Computed values

Formula  Symmetry  Functional  Result
NaPb2NpBr8  P2/m  r2SCAN+rVV10 shifted to the HSE06 gap  refractive index at 589 nm (at 15° from c) 1.99; refractive index at 589 nm (along b) 2.01; refractive index at 589 nm (at 15° from a) 2.02
Tl3NdPm2Te6  C2/m  r2SCAN+rVV10 shifted to the HSE06 gap  refractive index at 589 nm (along b) 3.53; refractive index at 589 nm (along a) 3.53; refractive index at 589 nm (perpendicular to the ab plane) 3.54
NaP4N7  C2/c  r2SCAN shifted to the HSE06 gap  refractive index at 589 nm (at 14° from a) 1.96; refractive index at 589 nm (at 27° from c) 1.99; refractive index at 589 nm (along b) 2.00
Ga2Se5  C2/m  r2SCAN+rVV10 shifted to the HSE06 gap  refractive index at 589 nm (at 56° from a) 2.76; refractive index at 589 nm (at 20° from c) 3.72; refractive index at 589 nm (along b) 4.34
In(SeO3)(OH)  P-1  r2SCAN shifted to the HSE06 gap  refractive index at 589 nm (at 35° from b) 1.81; refractive index at 589 nm (at 37° from c) 1.82; refractive index at 589 nm (perpendicular to the bc plane) 1.90
Mg2FeSbO6  R3  r2SCAN+U shifted to the HSE06 gap  refractive index at 589 nm (across c) 2.00; refractive index at 589 nm (along c) 1.98
C5H9NO6P2S  P-1  r2SCAN+rVV10 shifted to the HSE06 gap  refractive index at 589 nm (at 43° from a) 1.62; refractive index at 589 nm (nearly perpendicular to the ac plane) 1.80; refractive index at 589 nm (at 26° from c) 1.82
NiInPaS3  Cmcm  r2SCAN shifted to the HSE06 gap  refractive index at 589 nm (along a) 3.66; refractive index at 589 nm (along b) 3.27; refractive index at 589 nm (along c) 4.48
Sr2CoO4  Cmce  r2SCAN+U shifted to the HSE06 gap  refractive index at 589 nm (along a) 2.91; refractive index at 589 nm (along b) 4.84; refractive index at 589 nm (along c) 4.45
AgZnCoF6  Cc  r2SCAN+U shifted to the HSE06 gap  refractive index at 589 nm (at 25° from c) 1.22; refractive index at 589 nm (along b) 1.64; refractive index at 589 nm (at 25° from a) 1.96
TmCu3S3  R-3  r2SCAN shifted to the HSE06 gap  refractive index at 589 nm (across c) 3.01; refractive index at 589 nm (along c) 3.19
RbHoCdBr6  P-31c  r2SCAN+rVV10 shifted to the HSE06 gap  refractive index at 589 nm (across c) 1.83; refractive index at 589 nm (along c) 1.81
Zn4Ta2O9  Pbcn  r2SCAN shifted to the HSE06 gap  refractive index at 589 nm (along a) 2.09; refractive index at 589 nm (along b) 2.11; refractive index at 589 nm (along c) 2.04
NaCrF4  P2_1/c  r2SCAN+U shifted to the HSE06 gap  refractive index at 589 nm (at 9° from c) 1.47; refractive index at 589 nm (nearly perpendicular to the bc plane) 1.50; refractive index at 589 nm (along b) 1.50
Hg3SiSe2F6  P-3m1  r2SCAN+rVV10 shifted to the HSE06 gap  refractive index at 589 nm (across c) 2.23; refractive index at 589 nm (along c) 2.12
rubidium dysprosium sulfate  Pnna  r2SCAN shifted to the HSE06 gap  refractive index at 589 nm (along a) 1.65; refractive index at 589 nm (along b) 1.62; refractive index at 589 nm (along c) 1.67
CdGaON  Pca2_1  r2SCAN shifted to the HSE06 gap  refractive index at 589 nm (along a) 2.39; refractive index at 589 nm (along b) 2.56; refractive index at 589 nm (along c) 2.37
C11H16BNO4  P2_1  r2SCAN+rVV10 shifted to the HSE06 gap  refractive index at 589 nm (at 41° from c) 1.62; refractive index at 589 nm (along b) 1.66; refractive index at 589 nm (at 43° from a) 1.77
Fe2HBr6  P-1  r2SCAN+U+rVV10 shifted to the HSE06 gap  refractive index at 589 nm (nearly perpendicular to the bc plane) 2.11; refractive index at 589 nm (at 29° from b) 2.16; refractive index at 589 nm (at 24° from c) 2.38
Tl2InSbCl6  R3  r2SCAN+rVV10 shifted to the HSE06 gap  refractive index at 589 nm (across c) 2.36; refractive index at 589 nm (along c) 2.37
Ca2ZnF6  P2_1/c  r2SCAN shifted to the HSE06 gap  refractive index at 589 nm (at 10° from c) 1.44; refractive index at 589 nm (along b) 1.46; refractive index at 589 nm (at 19° from a) 1.46
KLu5Se8  C2/m  r2SCAN+rVV10 shifted to the HSE06 gap  refractive index at 589 nm (at 11° from c) 2.55; refractive index at 589 nm (at 25° from a) 2.63; refractive index at 589 nm (along b) 2.69
C14H14N4O7  P2_1  r2SCAN+rVV10 shifted to the HSE06 gap  refractive index at 589 nm (along a) 1.56; refractive index at 589 nm (along c) 1.96; refractive index at 589 nm (along b) 2.22
C18H28CoN14O2S2  P-1  r2SCAN+rVV10 shifted to the HSE06 gap  refractive index at 589 nm (at 42° from c) 1.59; refractive index at 589 nm (at 53° from a) 1.64; refractive index at 589 nm (at 22° from b) 1.78
Tl2ReOCl5  I4mm  r2SCAN+rVV10 shifted to the HSE06 gap  refractive index at 589 nm (across c) 2.12; refractive index at 589 nm (along c) 2.21
Sr2CePuN4  P2/m  r2SCAN shifted to the HSE06 gap  refractive index at 589 nm (along c) 2.82; refractive index at 589 nm (perpendicular to the bc plane) 3.19; refractive index at 589 nm (along b) 4.04
KAgPaSe3  Cmcm  r2SCAN+rVV10 shifted to the HSE06 gap  refractive index at 589 nm (along a) 2.52; refractive index at 589 nm (along b) 2.30; refractive index at 589 nm (along c) 2.52
Y3MoO7  C2221  r2SCAN+U shifted to the HSE06 gap  refractive index at 589 nm (along a) 2.26; refractive index at 589 nm (along b) 2.19; refractive index at 589 nm (along c) 2.06
Cs3(SeO4)F  I4/mcm  r2SCAN shifted to the HSE06 gap  refractive index at 589 nm (across c) 1.63; refractive index at 589 nm (along c) 1.64
scandium(III) telluride  P-1  r2SCAN+rVV10 shifted to the HSE06 gap  refractive index at 589 nm (nearly perpendicular to the ab plane) 3.83; refractive index at 589 nm (at 49° from a) 4.37; refractive index at 589 nm (at 21° from b) 4.42
KPbLaBr6  P-31c  r2SCAN+rVV10 shifted to the HSE06 gap  refractive index at 589 nm (across c) 1.89; refractive index at 589 nm (along c) 1.84
Ba4Cr2WMoO12  R-3m  r2SCAN+U shifted to the HSE06 gap  refractive index at 589 nm (across c) 2.55; refractive index at 589 nm (along c) 2.95